DFT results

GeSe2 in C2/c, No. 15 / HSE06+D3 / net spin moment 0.00 μ_B/atom
TmY2O3BrCl2 in P-3m1, No. 164 / r2SCAN+D4 (remark: 4f moments left out) / net spin moment 0.00 μ_B/atom
Zn2GaAsS2 in Cmc21, No. 36 / DFT (r2SCAN) / net spin moment 0.00 μ_B/atom
YTaN2 in P63/mmc / DFT (r2SCAN) / net spin moment 0.00 μ_B/atom